We ran Boltzmann transport with scattering in proportion to the density of states (r2SCAN's bands fitted to HSE06's, with spin-orbit coupling) on tetragonal CdSb₂ (space group I4₁22) (temperature: 600, bands: hse06) and found that its Seebeck coefficient S at 600 K and zero doping for a scattering rate proportional to the density of states is -301 uV/K.
We ran Boltzmann transport with scattering in proportion to the density of states (r2SCAN's bands fitted to HSE06's, with spin-orbit coupling) on Au2SbAsTe2 (space group P21/c) (temperature: 600, bands: hse06) and found that its Seebeck coefficient S at 600 K and zero doping for a scattering rate proportional to the density of states is -281 uV/K.
When orthorhombic Ba₃Bi₄ (space group Fdd2) (temperature: 600, bands: hse06) is calculated with Boltzmann transport with scattering in proportion to the density of states (r2SCAN's bands fitted to HSE06's, with spin-orbit coupling), the Seebeck coefficient S at 600 K and zero doping for a scattering rate proportional to the density of states is -138 uV/K.
We ran Boltzmann transport with scattering in proportion to the density of states (r2SCAN's bands fitted to HSE06's, with spin-orbit coupling) on monoclinic ZrTeS (space group C2/m) (temperature: 600, bands: hse06) and found that its Seebeck coefficient S at 600 K and zero doping for a scattering rate proportional to the density of states is 162 uV/K.
We ran Boltzmann transport with scattering in proportion to the density of states (r2SCAN's bands fitted to HSE06's, with spin-orbit coupling) on tetragonal CaPbSnTe₃ (space group I4mm) (temperature: 600, bands: hse06) and found that its Seebeck coefficient S at 600 K and zero doping for a scattering rate proportional to the density of states is -238 uV/K.
We ran Boltzmann transport with scattering in proportion to the density of states (r2SCAN's bands fitted to HSE06's, with spin-orbit coupling) on orthorhombic ScWB₄ (space group Cmmm) (temperature: 600, bands: hse06) and found that its Seebeck coefficient S at 600 K and zero doping for a scattering rate proportional to the density of states is -68 uV/K.
When rhombohedral AgGe₂SbTe₄ (space group R3̄m) (temperature: 600, bands: hse06) is calculated with Boltzmann transport with scattering in proportion to the density of states (r2SCAN's bands fitted to HSE06's, with spin-orbit coupling), the Seebeck coefficient S at 600 K and zero doping for a scattering rate proportional to the density of states is -78 uV/K.
When rhombohedral Bi₂CdTe₄ (space group R3̄m) (temperature: 600, bands: hse06) is calculated with Boltzmann transport with scattering in proportion to the density of states (r2SCAN's bands fitted to HSE06's, with spin-orbit coupling), the Seebeck coefficient S at 600 K and zero doping for a scattering rate proportional to the density of states is -158 uV/K.